Relaxed structures from a DFT study of Mg on Hf's site next to interstitial H in HfO2 (P21/c)

They can include metastable forms and reference structures, such as a clean host or a free molecule. Learned potentials proposed many of the starting structures, and made any amorphous part.

A periodic cell (HHf47MgO96, charge -3), relaxed in HSE06:
145
Lattice="-4.2489 10.3633 -5.2169 4.2489 10.3633 5.2169 11.0918 -5.1816 -5.2374" pbc="T T T"
Hf 7.766 5.388 -8.944
O 6.242 6.414 -7.999
O 6.874 9.096 -7.801
O 6.647 3.818 -7.732
H 5.089 8.051 -7.235
O 8.498 6.064 -7.051
O 8.523 11.269 -7.064
O 8.476 0.86 -7.034
O 3.382 6.074 -7.038
Hf 5.039 9.98 -6.766
Hf 5.098 4.966 -6.747
Hf 7.307 2.378 -6.323
Hf 7.202 7.583 -6.332
Hf 2.224 7.576 -6.245
O 9.029 -1.73 -6.013
O 3.901 3.471 -6.023
O 9.03 3.459 -6.046
O 9.022 8.64 -6.049
O -1.241 8.651 -6.018
O 3.631 8.904 -5.87
O 5.736 1.251 -5.352
O 10.853 1.26 -5.359
O 5.754 6.375 -5.364
O 10.864 6.44 -5.352
O 0.64 11.626 -5.364
O 5.722 11.592 -5.354
O 10.843 11.605 -5.352
O 10.868 -3.93 -5.349
O 0.569 6.44 -5.34
O 6.23 9.08 -5.156
O 6.218 3.902 -5.114
O 1.026 9.11 -5.088
O 8.052 6.899 -4.457
O 8.029 1.763 -4.438
O 2.888 6.859 -4.436
O 8.037 12.047 -4.444
O -2.151 12.077 -4.426
O 2.944 12.082 -4.439
Mg 4.556 7.956 -4.169
Hf 9.744 7.985 -4.171
Hf -0.434 13.166 -4.151
Hf 4.664 13.158 -4.154
Hf 9.734 13.152 -4.151
Hf 4.652 2.815 -4.14
Hf 9.759 2.816 -4.135
Hf -0.466 7.972 -4.125
Hf 9.768 -2.367 -4.025
Hf 6.872 0.24 -3.713
Hf 11.994 0.224 -3.732
Hf 1.769 5.417 -3.708
Hf 6.836 5.447 -3.719
Hf 11.984 5.402 -3.704
Hf 1.835 10.532 -3.69
Hf 6.812 10.51 -3.733
Hf 11.977 10.566 -3.709
Hf 6.87 15.77 -3.694
O 8.641 -0.742 -3.528
O 3.472 4.297 -3.408
O 8.586 4.324 -3.427
O -1.633 9.468 -3.399
O 8.589 9.486 -3.431
O 3.478 14.663 -3.415
O 8.574 14.66 -3.424
O 3.47 9.476 -3.321
O 10.449 1.36 -2.753
O 5.285 1.337 -2.744
O 0.187 6.508 -2.72
O 5.327 6.51 -2.692
O 10.428 6.525 -2.743
O 0.21 11.689 -2.734
O 5.307 11.711 -2.736
O 10.418 11.684 -2.746
O 5.298 16.871 -2.736
O 5.766 -1.323 -2.513
O 0.658 3.83 -2.498
O 5.792 3.842 -2.512
O 10.899 3.862 -2.501
O 0.673 9.022 -2.482
O 10.901 9.028 -2.507
O 0.693 14.204 -2.497
O 5.793 14.213 -2.502
O 5.875 9.106 -2.416
O 7.63 0.913 -1.87
O 2.497 0.872 -1.814
O 2.495 6.046 -1.796
O 7.651 6.094 -1.836
O 12.726 6.055 -1.806
O 2.518 11.262 -1.802
O 7.638 11.26 -1.837
O 2.505 16.417 -1.813
Hf 4.214 -0.222 -1.523
Hf -0.895 4.944 -1.505
Hf 4.242 4.994 -1.543
Hf 9.33 4.976 -1.546
Hf 4.23 10.112 -1.549
Hf 9.319 10.145 -1.547
Hf -0.902 10.164 -1.528
Hf -0.906 15.311 -1.534
Hf 4.228 15.335 -1.531
Hf 11.528 2.337 -1.105
Hf 1.324 2.385 -1.079
Hf 6.455 2.361 -1.114
Hf 1.333 7.561 -1.085
Hf 6.424 7.57 -1.123
Hf 11.57 7.574 -1.082
Hf 1.332 12.733 -1.094
Hf 6.446 12.725 -1.106
Hf 1.314 17.91 -1.082
O 3.058 3.457 -0.818
O 8.155 3.483 -0.812
O 13.253 3.463 -0.811
O 8.169 8.648 -0.801
O 3.033 8.659 -0.765
O 3.042 13.838 -0.795
O 4.869 6.45 -0.103
O 10.002 6.439 -0.123
O 4.884 11.628 -0.115
O 0.251 3.924 0.097
O 5.368 3.941 0.099
O 10.467 3.922 0.104
O 0.236 9.114 0.13
O 5.349 9.098 0.141
O 10.474 9.106 0.105
O 0.243 14.283 0.116
O 5.358 14.294 0.104
O 0.225 19.451 0.12
O 2.08 6.928 0.796
O 7.194 6.89 0.786
O 12.295 6.92 0.824
O 2.076 12.082 0.808
O 7.191 12.069 0.786
O 2.054 17.253 0.804
Hf 3.787 7.995 1.098
Hf 8.904 7.99 1.082
Hf 3.796 13.17 1.081
Hf 6.015 5.403 1.513
Hf 6.001 10.582 1.52
O 2.675 4.346 1.765
O 2.607 9.5 1.828
O 7.704 9.477 1.807
O 2.604 14.662 1.817
O 4.458 6.521 2.498
O 4.435 11.692 2.493
O 4.911 9.033 2.74
Hf 3.348 10.146 3.717

A periodic cell (HHf47MgO96, charge -2, net moment 1 μB), relaxed in HSE06:
145
Lattice="-4.2489 10.3633 -5.2169 4.2489 10.3633 5.2169 11.0918 -5.1816 -5.2374" pbc="T T T"
Hf 7.703 5.432 -8.929
O 6.194 6.513 -7.919
O 6.651 3.841 -7.732
O 6.718 9.095 -7.672
O 8.475 0.881 -7.046
O 3.324 6.017 -6.994
O 8.507 6.078 -7.049
O 8.497 11.259 -7.041
Hf 5.093 4.999 -6.777
Hf 5.082 10.116 -6.788
Hf 7.282 7.569 -6.351
Hf 7.3 2.376 -6.323
Hf 2.174 7.559 -6.335
O 9.01 -1.705 -6.092
O 3.922 3.449 -6.045
O 9.018 3.471 -6.039
O -1.206 8.631 -6.027
O 3.896 8.636 -6.024
O 9.03 8.644 -6.042
O 10.874 -3.988 -5.37
O 5.738 1.255 -5.352
O 10.852 6.433 -5.353
O 10.829 1.267 -5.343
O 0.612 6.432 -5.3
O 5.726 6.446 -5.33
O 0.625 11.622 -5.336
O 5.741 11.615 -5.345
O 10.848 11.612 -5.347
O 6.223 3.939 -5.122
O 1.096 9.11 -5.107
O 6.207 9.094 -5.1
O 8.038 1.749 -4.428
O 2.925 6.904 -4.418
O 8.049 6.9 -4.441
O -2.174 12.088 -4.413
O 2.931 12.08 -4.424
O 8.041 12.087 -4.422
Mg 9.81 -2.262 -4.151
Hf 9.758 7.988 -4.163
Hf 4.664 2.807 -4.15
Hf 9.765 2.809 -4.148
Hf -0.464 7.993 -4.128
Hf 4.643 7.981 -4.141
Hf -0.466 13.173 -4.141
Hf 4.653 13.168 -4.147
Hf 9.752 13.19 -4.143
Hf 6.924 0.194 -3.693
Hf 11.954 0.181 -3.716
Hf 1.752 5.402 -3.696
Hf 6.877 5.407 -3.707
Hf 11.989 5.393 -3.713
Hf 1.758 10.578 -3.703
Hf 6.863 10.573 -3.714
Hf 11.987 10.585 -3.715
Hf 6.785 15.812 -3.635
O 8.598 -0.841 -3.41
O 3.482 4.313 -3.426
O 8.599 4.322 -3.421
O -1.645 9.498 -3.414
O 3.478 9.496 -3.416
O 8.587 9.49 -3.428
O 3.462 14.651 -3.404
O 8.592 14.71 -3.441
O 5.305 1.35 -2.728
O 10.42 1.361 -2.735
O 0.197 6.525 -2.71
O 5.313 6.517 -2.723
O 10.435 6.526 -2.745
O 0.198 11.695 -2.731
O 5.304 11.689 -2.735
O 10.411 11.699 -2.743
O 5.125 16.839 -2.646
O 5.779 -1.3 -2.493
O 0.667 3.84 -2.512
O 5.793 3.856 -2.508
O 10.908 3.86 -2.509
O 0.674 9.03 -2.498
O 5.788 9.027 -2.495
O 10.897 9.034 -2.529
O 0.667 14.2 -2.5
O 5.768 14.192 -2.498
O 2.492 0.872 -1.812
O 7.619 0.889 -1.807
O 2.504 6.049 -1.811
O 12.747 6.044 -1.836
O 7.632 6.064 -1.821
O 2.499 11.224 -1.806
O 7.61 11.223 -1.817
O 2.453 16.368 -1.776
Hf 4.207 -0.211 -1.537
Hf -0.902 4.937 -1.498
Hf 4.218 4.96 -1.532
Hf 9.349 4.969 -1.525
Hf -0.904 10.149 -1.536
Hf 4.223 10.143 -1.528
Hf 9.335 10.147 -1.533
Hf -0.9 15.333 -1.53
Hf 4.207 15.318 -1.503
Hf 1.284 2.387 -1.059
Hf 6.435 2.374 -1.1
Hf 11.55 2.375 -1.099
Hf 1.315 7.546 -1.082
Hf 6.462 7.558 -1.076
Hf 11.595 7.593 -1.135
Hf 1.319 12.734 -1.089
Hf 6.45 12.739 -1.097
Hf 1.323 17.913 -1.079
O 3.052 3.45 -0.817
O 8.144 3.478 -0.811
O 13.269 3.474 -0.819
O 3.045 8.633 -0.818
O 8.177 8.645 -0.802
O 3.035 13.792 -0.799
O 4.879 6.437 -0.121
O 10.016 6.45 -0.134
O 4.881 11.615 -0.123
O 0.291 3.95 0.081
O 5.353 3.93 0.107
O 10.445 3.933 0.1
O 0.242 9.105 0.113
O 5.354 9.102 0.108
O 10.515 9.101 0.085
O 0.245 14.284 0.112
O 5.356 14.282 0.11
O 0.245 19.443 0.115
H 13.202 6.142 0.485
O 12.488 6.75 0.717
O 2.064 6.891 0.792
O 7.202 6.882 0.796
O 2.064 12.079 0.808
O 7.191 12.086 0.791
O 2.066 17.272 0.809
Hf 3.781 7.971 1.07
Hf 8.979 7.96 1.095
Hf 3.785 13.166 1.085
Hf 6.018 5.397 1.524
Hf 6.031 10.575 1.519
O 2.622 4.322 1.797
O 2.617 9.482 1.787
O 7.74 9.491 1.794
O 2.621 14.69 1.782
O 4.437 6.517 2.487
O 4.441 11.69 2.48
O 4.934 9.017 2.71
Hf 3.389 10.131 3.672

A periodic cell (HHf47MgO96, charge +1), relaxed in HSE06:
145
Lattice="-4.2489 10.3633 -5.2169 4.2489 10.3633 5.2169 11.0918 -5.1816 -5.2374" pbc="T T T"
Mg 7.456 5.258 -8.938
O 6.157 6.532 -7.878
O 6.601 3.825 -7.709
O 6.653 9.067 -7.747
O 8.765 6.432 -7.443
O 8.483 0.902 -7.05
O 8.479 11.264 -7.06
O 3.356 6.058 -7.039
Hf 5.08 4.975 -6.755
Hf 5.069 10.16 -6.768
Hf 7.274 2.389 -6.335
Hf 2.205 7.566 -6.327
Hf 7.247 7.612 -6.342
O 8.978 3.583 -6.08
O 9.033 -1.715 -6.031
O 3.886 3.482 -5.993
O -1.192 8.64 -6.012
O 3.91 8.651 -6.019
O 8.972 8.717 -6
O 10.93 -3.876 -5.368
O 10.843 1.268 -5.363
O 10.869 6.422 -5.366
O 5.734 1.259 -5.342
O 0.628 6.449 -5.341
O 5.734 6.45 -5.313
O 0.583 11.618 -5.301
O 5.725 11.613 -5.347
O 10.859 11.603 -5.334
O 6.205 3.925 -5.101
O 1.116 9.106 -5.108
O 6.23 9.084 -5.133
O 8.144 6.727 -4.651
O 8.06 1.725 -4.462
O 2.937 6.882 -4.418
O 8.052 12.05 -4.45
O 2.936 12.073 -4.434
Hf 9.757 2.817 -4.157
Hf -0.416 7.907 -4.177
Hf 9.756 7.976 -4.173
Hf 9.802 -2.409 -4.137
Hf 4.647 2.793 -4.134
Hf 4.653 7.966 -4.13
Hf 4.655 13.173 -4.141
Hf 9.756 13.175 -4.147
H -1.421 10.359 -3.99
Hf -0.405 13.205 -4.031
Hf 6.886 0.217 -3.719
Hf 11.986 0.228 -3.716
Hf 1.78 5.38 -3.701
Hf 6.868 5.389 -3.714
Hf 12.001 5.393 -3.692
Hf 1.8 10.57 -3.705
Hf 6.875 10.575 -3.709
Hf 11.971 10.574 -3.712
Hf 6.873 15.764 -3.713
O -2.218 11.99 -3.613
O -1.625 9.557 -3.486
O 8.592 -0.881 -3.43
O 8.562 4.272 -3.4
O 8.546 9.408 -3.391
O 3.482 9.472 -3.41
O 3.461 14.662 -3.405
O 8.567 14.664 -3.412
O 3.437 4.24 -3.337
O 10.41 1.353 -2.752
O 10.425 6.515 -2.75
O 5.302 1.327 -2.719
O 0.218 6.493 -2.735
O 5.284 6.479 -2.71
O 0.267 11.682 -2.713
O 5.309 11.684 -2.738
O 10.408 11.678 -2.739
O 5.302 16.88 -2.735
O 5.792 -1.331 -2.51
O 0.648 3.842 -2.521
O 5.771 3.844 -2.48
O 10.889 3.859 -2.521
O 0.639 9.013 -2.495
O 5.787 9.006 -2.511
O 10.9 9.031 -2.515
O 0.673 14.212 -2.478
O 5.781 14.203 -2.511
O 7.656 6.124 -1.891
O 7.616 0.889 -1.833
O 2.491 6.003 -1.78
O 12.744 6.066 -1.826
O 2.526 11.22 -1.805
O 7.627 11.246 -1.837
O 2.504 16.428 -1.8
O 2.465 0.872 -1.727
Hf 4.217 -0.209 -1.531
Hf 4.196 4.92 -1.482
Hf -0.927 4.981 -1.521
Hf 9.331 4.971 -1.544
Hf -0.808 10.144 -1.506
Hf 4.237 10.141 -1.525
Hf 9.33 10.134 -1.536
Hf 4.222 15.334 -1.545
Hf -0.912 15.352 -1.503
Hf 1.229 2.419 -1.184
Hf 6.434 2.373 -1.087
Hf 11.543 2.381 -1.103
Hf 1.345 7.537 -1.081
Hf 6.435 7.549 -1.092
Hf 11.564 7.559 -1.102
Hf 1.353 12.73 -1.078
Hf 6.446 12.736 -1.095
Hf 1.309 17.952 -1.064
O 8.126 3.494 -0.796
O 13.223 3.491 -0.809
O 3.049 8.633 -0.809
O 8.134 8.668 -0.779
O 3.047 13.829 -0.811
O 2.974 3.357 -0.659
O 4.873 6.426 -0.108
O 9.994 6.446 -0.131
O 4.88 11.621 -0.126
O 0.266 3.924 0.105
O 5.336 3.921 0.136
O 10.451 3.925 0.096
O 0.245 9.103 0.104
O 5.354 9.107 0.114
O 10.469 9.108 0.097
O 0.228 14.263 0.12
O 5.353 14.299 0.102
O 0.18 19.433 0.08
O 2.069 6.907 0.795
O 7.198 6.884 0.78
O 12.323 6.886 0.779
O 2.074 12.079 0.796
O 7.183 12.065 0.803
O 2.071 17.288 0.827
Hf 3.788 7.991 1.091
Hf 8.903 7.997 1.076
Hf 3.777 13.176 1.057
Hf 6.017 5.423 1.539
Hf 6.003 10.569 1.526
O 2.629 4.342 1.821
O 2.614 9.483 1.824
O 7.715 9.492 1.824
O 2.605 14.682 1.802
O 4.444 6.533 2.508
O 4.435 11.704 2.462
O 4.927 9.042 2.718
Hf 3.368 10.141 3.724

A periodic cell (HHf47MgO96, net moment 1 μB), relaxed in HSE06:
145
Lattice="-4.2489 10.3633 -5.2169 4.2489 10.3633 5.2169 11.0918 -5.1816 -5.2374" pbc="T T T"
Mg 7.539 5.341 -8.925
O 6.139 6.56 -7.879
O 6.614 3.828 -7.721
O 6.647 9.072 -7.724
O 8.553 6.104 -7.062
O 8.489 0.885 -7.045
O 3.353 6.046 -7.028
O 8.477 11.243 -7.041
Hf 5.098 4.977 -6.769
Hf 5.064 10.166 -6.762
Hf 7.291 2.387 -6.347
Hf 2.204 7.556 -6.319
Hf 7.226 7.619 -6.317
O 9.02 3.529 -6.093
O 9.009 -1.706 -6.031
O 3.905 3.469 -6.023
O -1.176 8.625 -6.031
O 3.913 8.645 -6.023
O 9.001 8.649 -6.044
O 10.789 -3.881 -5.371
O 5.742 1.262 -5.354
O 10.85 1.262 -5.354
O 0.622 6.443 -5.331
O 5.722 6.444 -5.31
O 10.88 6.423 -5.347
O 0.628 11.609 -5.33
O 5.731 11.617 -5.339
O 10.865 11.603 -5.339
O 6.221 3.93 -5.116
O 1.124 9.105 -5.111
O 6.218 9.098 -5.113
O 8.057 1.736 -4.453
O 8.087 6.816 -4.536
O 2.923 6.897 -4.411
O 2.942 12.079 -4.425
O 8.053 12.072 -4.432
O -2.15 12.001 -4.341
Hf 9.763 2.812 -4.155
Hf -0.415 7.93 -4.17
Hf 9.763 7.981 -4.164
Hf 9.781 13.194 -4.15
Hf 9.783 -2.41 -4.135
Hf 4.654 2.802 -4.149
Hf 4.64 7.976 -4.124
Hf -0.491 13.166 -4.119
Hf 4.655 13.176 -4.138
H -1.456 10.474 -4.02
Hf 6.885 0.221 -3.722
Hf 11.979 0.222 -3.709
Hf 1.771 5.37 -3.684
Hf 6.862 5.389 -3.706
Hf 12.006 5.399 -3.687
Hf 1.78 10.583 -3.708
Hf 6.875 10.588 -3.703
Hf 11.988 10.58 -3.707
Hf 6.869 15.763 -3.705
O -1.551 9.631 -3.515
O 8.591 -0.863 -3.427
O 3.481 4.293 -3.396
O 8.58 4.296 -3.423
O 8.566 9.447 -3.419
O 3.477 9.492 -3.412
O 3.465 14.666 -3.404
O 8.577 14.682 -3.428
O 5.31 1.333 -2.736
O 10.41 1.355 -2.743
O 0.21 6.495 -2.726
O 5.3 6.508 -2.714
O 10.415 6.521 -2.746
O 0.203 11.68 -2.714
O 5.306 11.696 -2.728
O 10.419 11.683 -2.743
O 5.296 16.88 -2.727
O 5.801 -1.336 -2.513
O 0.674 3.822 -2.475
O 5.79 3.846 -2.498
O 10.894 3.855 -2.516
O 0.672 8.998 -2.5
O 5.781 9.022 -2.502
O 10.9 9.032 -2.518
O 0.665 14.205 -2.485
O 5.779 14.209 -2.504
O 7.633 6.084 -1.851
O 2.511 0.861 -1.796
O 7.613 0.888 -1.828
O 2.51 6.03 -1.796
O 12.719 6.051 -1.814
O 2.501 11.226 -1.805
O 7.62 11.236 -1.826
O 2.49 16.41 -1.788
Hf 4.234 -0.22 -1.543
Hf 4.222 4.945 -1.506
Hf -0.896 4.951 -1.513
Hf 9.333 4.97 -1.542
Hf -0.779 10.134 -1.49
Hf 4.227 10.148 -1.521
Hf 9.335 10.142 -1.54
Hf -0.899 15.334 -1.517
Hf 4.211 15.331 -1.531
Hf 6.434 2.382 -1.089
Hf 11.554 2.381 -1.094
Hf 1.349 7.529 -1.081
Hf 6.437 7.554 -1.086
Hf 11.557 7.562 -1.097
Hf 1.347 12.749 -1.077
Hf 6.447 12.742 -1.092
Hf 1.311 17.956 -1.066
Hf 1.31 2.328 -1.028
O 3.03 3.447 -0.773
O 8.145 3.48 -0.803
O 13.24 3.477 -0.814
O 3.05 8.639 -0.806
O 8.149 8.65 -0.804
O 3.056 13.819 -0.796
O 4.873 6.432 -0.107
O 9.981 6.44 -0.129
O 4.877 11.621 -0.113
O 0.245 3.925 0.133
O 5.352 3.92 0.117
O 10.458 3.927 0.101
O 0.258 9.1 0.114
O 5.355 9.108 0.11
O 10.461 9.114 0.094
O 0.232 14.272 0.12
O 5.358 14.29 0.116
O 0.205 19.451 0.079
O 2.073 6.902 0.804
O 7.186 6.889 0.794
O 12.279 6.916 0.799
O 2.079 12.09 0.815
O 7.19 12.077 0.792
O 2.068 17.312 0.842
Hf 3.791 7.992 1.093
Hf 8.902 7.986 1.073
Hf 3.802 13.164 1.102
Hf 6 5.399 1.536
Hf 6.011 10.578 1.526
O 2.607 4.32 1.812
O 2.617 9.489 1.817
O 7.731 9.49 1.8
O 2.623 14.682 1.803
O 4.435 6.523 2.505
O 4.453 11.684 2.5
O 4.934 9.031 2.712
Hf 3.369 10.152 3.728

A periodic cell (HHf47MgO96, charge +1), relaxed in HSE06:
145
Lattice="-4.2489 10.3633 -5.2169 4.2489 10.3633 5.2169 11.0918 -5.1816 -5.2374" pbc="T T T"
Hf 7.739 5.395 -8.923
O 6.235 6.47 -7.899
O 6.648 3.825 -7.724
O 6.665 9.061 -7.692
O 3.397 6.107 -7.084
O 8.493 0.843 -7.028
O 8.531 6.068 -7.045
O 8.47 11.236 -7.047
Hf 5.113 5.004 -6.767
Hf 5.113 10.135 -6.751
Hf 7.317 2.386 -6.308
Hf 2.193 7.57 -6.314
Hf 7.299 7.552 -6.337
O 3.916 3.486 -6.045
O 9.029 3.462 -6.026
O -1.223 8.643 -5.992
O 9.022 8.643 -6.032
O 3.9 8.669 -6.038
O 10.887 -3.972 -5.358
O 5.739 11.611 -5.357
O 5.724 1.273 -5.343
O 10.881 1.307 -5.329
O 0.639 6.435 -5.341
O 5.727 6.446 -5.325
O 10.875 6.454 -5.345
O 0.63 11.622 -5.337
O 10.834 11.619 -5.328
O 6.229 3.928 -5.116
O 1.097 9.107 -5.108
O 6.206 9.108 -5.108
O 2.965 12.054 -4.458
O 8.06 1.698 -4.439
O 2.945 6.901 -4.443
O 8.043 6.89 -4.437
O -2.182 12.087 -4.421
O 8.031 12.102 -4.418
Hf 4.642 2.828 -4.151
Hf 9.738 7.984 -4.16
Mg 9.985 -2.553 -4.078
Hf 9.764 2.819 -4.137
Hf -0.463 7.99 -4.137
Hf 4.655 7.992 -4.139
Hf -0.469 13.166 -4.133
Hf 4.67 13.184 -4.142
Hf 9.747 13.189 -4.147
H 8.068 -1.848 -3.677
Hf 11.954 0.173 -3.706
Hf 6.803 0.274 -3.724
Hf 1.782 5.396 -3.722
Hf 6.86 5.403 -3.7
Hf 12.007 5.379 -3.709
Hf 1.77 10.592 -3.699
Hf 6.865 10.581 -3.711
Hf 11.874 10.608 -3.691
Hf 6.933 15.839 -3.749
O 8.52 -0.977 -3.538
O 8.617 14.736 -3.463
O 3.474 4.316 -3.417
O 8.573 4.3 -3.414
O -1.642 9.456 -3.395
O 3.468 9.48 -3.395
O 8.572 9.497 -3.427
O 3.441 14.611 -3.362
O 10.393 1.312 -2.755
O 5.284 1.347 -2.73
O 0.18 6.497 -2.728
O 5.296 6.523 -2.719
O 10.418 6.507 -2.744
O 0.206 11.691 -2.723
O 5.31 11.713 -2.732
O 10.41 11.695 -2.73
O 5.322 16.889 -2.749
O 0.638 3.872 -2.564
O 5.792 -1.319 -2.511
O 10.889 3.83 -2.517
O 5.776 3.851 -2.499
O 0.689 9.019 -2.498
O 5.786 9.036 -2.499
O 10.838 9.027 -2.51
O 0.662 14.209 -2.483
O 5.802 14.239 -2.522
O 7.637 0.878 -1.878
O 2.506 0.882 -1.805
O 12.691 5.989 -1.79
O 2.491 6.063 -1.824
O 7.619 6.065 -1.825
O 13.376 8.587 -1.813
O 7.61 11.24 -1.82
O 2.542 11.3 -1.83
O 2.533 16.449 -1.842
Hf 4.207 -0.215 -1.511
Hf 4.212 4.961 -1.515
Hf 9.321 4.953 -1.541
Hf -0.768 5.108 -1.49
Hf 9.299 10.142 -1.527
Hf -0.881 10.152 -1.524
Hf 4.232 10.158 -1.535
Hf -0.912 15.324 -1.524
Hf 4.231 15.336 -1.534
Hf 11.497 7.515 -1.162
Hf 1.286 2.378 -1.072
Hf 6.452 2.366 -1.095
Hf 11.556 2.373 -1.105
Hf 1.377 7.594 -1.063
Hf 6.429 7.551 -1.089
Hf 1.329 12.75 -1.063
Hf 6.465 12.767 -1.117
Hf 1.324 17.897 -1.075
O 13.278 3.443 -0.817
O 3.004 3.487 -0.793
O 8.147 3.479 -0.795
O 8.143 8.649 -0.799
O 3.056 8.673 -0.781
O 2.978 13.957 -0.638
O 9.985 6.45 -0.152
O 4.871 6.436 -0.108
O 4.874 11.639 -0.118
O 0.105 3.938 0.049
O 5.345 3.917 0.11
O 10.473 3.948 0.096
O 0.247 9.118 0.12
O 5.362 9.114 0.117
O 10.475 9.12 0.083
O 0.23 14.301 0.138
O 5.37 14.277 0.086
O 0.251 19.432 0.132
O 12.32 7.071 0.697
O 2.083 6.887 0.809
O 7.199 6.874 0.783
O 2.118 12.026 0.787
O 7.183 12.086 0.784
O 2.118 17.129 0.803
Hf 3.795 7.98 1.106
Hf 8.895 7.987 1.075
Hf 3.86 13.081 1.06
Hf 6.007 5.389 1.528
Hf 6.032 10.567 1.53
O 2.592 4.296 1.813
O 2.621 9.478 1.823
O 7.729 9.48 1.818
O 2.367 14.352 2.102
O 4.445 6.502 2.512
O 4.458 11.672 2.498
O 4.934 9.011 2.735
Hf 3.366 10.134 3.719

A periodic cell (HHf47MgO96, charge -1), relaxed in HSE06:
145
Lattice="-4.2489 10.3633 -5.2169 4.2489 10.3633 5.2169 11.0918 -5.1816 -5.2374" pbc="T T T"
Hf 7.724 5.419 -8.935
O 6.212 6.504 -7.94
O 6.654 3.835 -7.739
O 6.681 9.102 -7.662
O 8.513 6.073 -7.05
O 8.479 0.874 -7.05
O 3.353 6.05 -7.022
O 8.486 11.242 -7.049
Hf 5.107 5.008 -6.784
Hf 5.111 10.124 -6.741
Hf 7.289 7.566 -6.36
Hf 7.308 2.375 -6.335
Hf 2.177 7.554 -6.3
O 9.034 -1.731 -6.107
O 3.916 3.471 -6.052
O 9.018 3.464 -6.035
O -1.205 8.638 -6.027
O 3.895 8.65 -6.029
O 9.028 8.643 -6.039
O 10.907 -3.983 -5.381
O 5.725 1.279 -5.352
O 10.859 6.434 -5.353
O 5.742 11.61 -5.35
O 10.833 1.252 -5.348
O 0.616 6.433 -5.334
O 5.729 6.454 -5.342
O 0.642 11.614 -5.346
O 10.85 11.608 -5.35
O 6.225 3.941 -5.13
O 1.098 9.103 -5.106
O 6.2 9.105 -5.098
O 8.052 1.693 -4.444
O 2.922 6.909 -4.418
O 8.047 6.899 -4.443
O -2.152 12.074 -4.424
O 2.95 12.074 -4.435
O 8.04 12.087 -4.427
Mg 9.878 -2.526 -4.323
Hf 4.639 2.838 -4.165
Hf 9.769 2.799 -4.151
Hf 9.764 7.98 -4.155
Hf 9.767 13.17 -4.151
Hf -0.469 7.989 -4.125
Hf 4.647 7.983 -4.138
Hf -0.457 13.168 -4.143
Hf 4.664 13.179 -4.148
Hf 11.947 0.155 -3.726
Hf 6.805 0.274 -3.721
Hf 1.744 5.399 -3.698
Hf 6.88 5.404 -3.715
Hf 11.988 5.395 -3.708
Hf 1.762 10.577 -3.7
Hf 6.87 10.579 -3.705
Hf 11.992 10.571 -3.713
Hf 6.89 15.799 -3.719
H 8.067 -1.875 -3.507
O 8.605 14.704 -3.454
O 8.494 -0.99 -3.434
O 3.477 4.328 -3.43
O 8.587 4.302 -3.427
O -1.638 9.487 -3.407
O 3.477 9.493 -3.415
O 8.583 9.486 -3.427
O 3.476 14.672 -3.424
O 10.389 1.318 -2.749
O 5.288 1.351 -2.742
O 0.198 6.524 -2.723
O 5.307 6.517 -2.732
O 10.423 6.508 -2.746
O 0.205 11.699 -2.73
O 5.307 11.698 -2.738
O 10.413 11.693 -2.741
O 5.296 16.885 -2.726
O 5.786 -1.329 -2.507
O 0.679 3.843 -2.524
O 5.788 3.848 -2.514
O 10.901 3.833 -2.519
O 0.678 9.031 -2.495
O 5.783 9.028 -2.498
O 10.893 9.028 -2.516
O 0.678 14.21 -2.5
O 5.784 14.21 -2.513
O 7.63 0.882 -1.862
O 2.504 0.868 -1.822
O 2.503 6.046 -1.811
O 12.718 6.021 -1.797
O 7.617 6.054 -1.821
O 2.505 11.233 -1.81
O 7.614 11.232 -1.821
O 2.501 16.409 -1.811
Hf 4.204 -0.217 -1.53
Hf -0.896 4.928 -1.503
Hf 4.221 4.961 -1.533
Hf 9.346 4.975 -1.541
Hf -0.895 10.147 -1.528
Hf 4.219 10.144 -1.526
Hf 9.333 10.143 -1.548
Hf -0.905 15.326 -1.53
Hf 4.223 15.326 -1.537
Hf 1.313 2.386 -1.078
Hf 6.456 2.374 -1.1
Hf 11.562 2.366 -1.113
Hf 1.319 7.542 -1.08
Hf 6.437 7.555 -1.093
Hf 11.603 7.575 -1.078
Hf 1.326 12.74 -1.088
Hf 6.446 12.748 -1.105
Hf 1.321 17.915 -1.086
O 3.069 3.446 -0.822
O 13.279 3.446 -0.828
O 8.164 3.468 -0.815
O 3.041 8.636 -0.811
O 8.15 8.644 -0.817
O 3.05 13.815 -0.818
O 4.872 6.432 -0.121
O 9.966 6.443 -0.131
O 4.879 11.62 -0.128
O 0.301 3.923 0.074
O 5.369 3.924 0.103
O 10.475 3.933 0.092
O 0.238 9.103 0.117
O 5.347 9.103 0.108
O 10.45 9.138 0.098
O 0.246 14.28 0.112
O 5.359 14.29 0.094
O 0.244 19.442 0.116
O 2.057 6.887 0.8
O 7.179 6.904 0.795
O 12.228 7 0.85
O 2.069 12.086 0.809
O 7.183 12.094 0.786
O 2.067 17.265 0.798
Hf 3.768 7.977 1.08
Hf 8.902 7.984 1.067
Hf 3.791 13.172 1.077
Hf 6.006 5.395 1.518
Hf 6.007 10.584 1.514
O 2.62 4.306 1.798
O 2.614 9.493 1.797
O 7.729 9.496 1.79
O 2.63 14.692 1.775
O 4.442 6.515 2.491
O 4.439 11.696 2.478
O 4.926 9.025 2.716
Hf 3.369 10.14 3.699
